Simulation summary

HSE06 on r2SCAN+rVV10 geometries predicts that 2H-WSe2 (P63/mmc) with Cl on 6.25% of the Se sites (2.0×10²¹ cm⁻³) (bulk layered crystal, periodic array of neutral dopants, at the undoped r2SCAN+rVV10 lattice, no spin-orbit coupling) (remark: not checked against measurements; the mass is rough, as the band is strongly mixed) has a v_doped/v_undoped (band velocity at the Fermi surface, supercell folding corrected) of 0.90.
r2SCAN predicts that InAlP₂ (P-4m2) doped with cadmium to 3.4×10²⁰ cm⁻³ (3.12% of the aluminum sites) (atomically ordered alloy, neutral dopants on a regular lattice, r2SCAN cell of the dopant-free crystal, SOC off) (remark: not checked against measurements) has a v_doped/v_undoped (band velocity at the Fermi surface, supercell folding corrected) of 0.95, a spectral weight of the unfolded band at the Fermi surface of 75 %, a Cd character of the band at the Fermi surface of 3.2 % and a site-projected band weight at the Fermi surface (replaced atom, before doping) of 0.2 %.
TASK on r2SCAN geometries predicts that AlN (space group P63mc) doped with 3.0×10²¹ cm⁻³ Ge (6.25% of the Al sublattice) (periodic dopants in charge state q = 0, undoped lattice parameters from r2SCAN, w/o SOC) (remark: not checked against measurements; its carriers are neither clearly free nor bound) has a doped-to-undoped conduction band velocity ratio at the filling level for one electron per dopant, corrected for supercell band folding of 1.01, a fraction of spectral weight remaining in the unfolded conduction band at the one-electron-per-dopant filling level of 77 %, a Ge character of the conduction band at the Fermi level corresponding to one electron per dopant of 32 % and a wavefunction weight of the undoped conduction band on the replaced atom, at the nominal Fermi level for one electron per impurity atom of 5.7 %.
r2SCAN predicts that Ge-doped AlSb (F-43m, 6.25% of Sb sites substituted, 1.1×10²¹ cm⁻³) (regular array of uncharged dopant atoms, r2SCAN+rVV10-optimized cell of the undoped host, spin-orbit effects omitted) (remark: not checked against measurements) has a v_doped/v_undoped (band velocity at the Fermi surface, supercell folding corrected) of 1, a spectral weight of the unfolded band at the Fermi surface of 93 %, a Ge character of the band at the Fermi surface of 7.6 % and a site-projected band weight at the Fermi surface (replaced atom, before doping) of 5.4 %.
TASK on r2SCAN geometries predicts that α-Ga₂O₃:Zr (R-3c) with 1.56% of Ga replaced by Zr (6.5 × 10^20 cm^-3) (periodic dopants in charge state q = 0, undoped lattice parameters from r2SCAN, w/o SOC) (remark: not checked against measurements) has a v_doped/v_undoped (band velocity at the Fermi surface, supercell folding corrected) of 0.98, a spectral weight of the unfolded band at the Fermi surface of 98 %, a Zr character of the band at the Fermi surface of 0.5 % and a site-projected band weight at the Fermi surface (replaced atom, before doping) of 0.9 %.
r2SCAN predicts that Zn2SnO4 (P4122) with Zr on 6.25% of the Zn sites (1.5×10²¹ cm⁻³) (periodic array of neutral dopants, site beside 6 O, at the undoped r2SCAN lattice, site symmetry 2, no spin-orbit coupling) (remark: not checked against measurements; another form is close in energy, and other methods may prefer it) has a v_doped/v_undoped (band velocity at the Fermi surface, supercell folding corrected) of 0.90, a spectral weight of the unfolded band at the Fermi surface of 91 %, a Zr character of the band at the Fermi surface of 4.2 % and a site-projected band weight at the Fermi surface (replaced atom, before doping) of 0.8 %.
TASK on r2SCAN geometries predicts that C-doped GaP (F-43m, 7.7×10²⁰ cm⁻³, 3.12% of P sites substituted) (periodic dopants in charge state q = 0, undoped lattice parameters from r2SCAN, w/o SOC) (remark: not checked against measurements) has a v_doped/v_undoped (band velocity at the Fermi surface, supercell folding corrected) of 0.98, a spectral weight of the unfolded band at the Fermi surface of 98 %, a C character of the band at the Fermi surface of 2.2 % and a site-projected band weight at the Fermi surface (replaced atom, before doping) of 2.3 %.
TASK on r2SCAN geometries predicts that β-Ga2O3 (C2/m) with Ti on 1.67% of the Ga sites (6.3×10²⁰ cm⁻³) (periodic array of neutral dopants, site beside 6 O, at the undoped r2SCAN lattice, no spin-orbit coupling) (remark: not checked against measurements) has a doped-to-undoped conduction band velocity ratio at the filling level for one electron per dopant, corrected for supercell band folding of 0.97, a fraction of spectral weight remaining in the unfolded conduction band at the one-electron-per-dopant filling level of 96 %, a Ti character of the conduction band at the Fermi level corresponding to one electron per dopant of 1.7 % and a wavefunction weight of the undoped conduction band on the replaced atom, at the nominal Fermi level for one electron per impurity atom of 0.9 %.
LAK on r2SCAN geometries predicts that InAlP₂ (P-4m2) with 3.12% of the P sites occupied by Te (6.8×10²⁰ cm⁻³) (atomically ordered alloy, neutral dopants on a regular lattice, r2SCAN cell of the dopant-free crystal, SOC off) (remark: not checked against measurements) has a v_doped/v_undoped (band velocity at the Fermi surface, supercell folding corrected) of 1, a spectral weight of the unfolded band at the Fermi surface of 91 %, a Te character of the band at the Fermi surface of 2.4 % and a site-projected band weight at the Fermi surface (replaced atom, before doping) of 1.2 %.
LAK on r2SCAN geometries gives Br-doped ZnTe (F-43m, 6.25% of Te sites substituted, 1.1×10²¹ cm⁻³) (regular array of uncharged dopant atoms, r2SCAN+rVV10-optimized cell of the undoped host, spin-orbit effects omitted) (remark: not checked against measurements; the mass is rough, as the band is strongly mixed) a v_doped/v_undoped (band velocity at the Fermi surface, supercell folding corrected) of 0.93.
TASK on r2SCAN geometries predicts that C-doped AlP (F-43m, 3.8×10²⁰ cm⁻³, 1.56% of Al sites substituted) (periodic dopants in charge state q = 0, undoped lattice parameters from r2SCAN, w/o SOC) (remark: not checked against measurements) has a doped-to-undoped conduction band velocity ratio at the filling level for one electron per dopant, corrected for supercell band folding of 0.89, a fraction of spectral weight remaining in the unfolded conduction band at the one-electron-per-dopant filling level of 83 %, a C character of the conduction band at the Fermi level corresponding to one electron per dopant of 5.7 % and a wavefunction weight of the undoped conduction band on the replaced atom, at the nominal Fermi level for one electron per impurity atom of 0.8 %.
TASK on r2SCAN geometries predicts that Hg-doped InAs (F-43m, 6.25% of In sites substituted, 1.1×10²¹ cm⁻³) (regular array of uncharged dopant atoms, r2SCAN+rVV10-optimized cell of the undoped host, spin-orbit effects omitted) (remark: not checked against measurements) has a v_doped/v_undoped (band velocity at the Fermi surface, supercell folding corrected) of 1.01, a spectral weight of the unfolded band at the Fermi surface of 78 %, a Hg character of the band at the Fermi surface of 7.2 % and a site-projected band weight at the Fermi surface (replaced atom, before doping) of 1.6 %.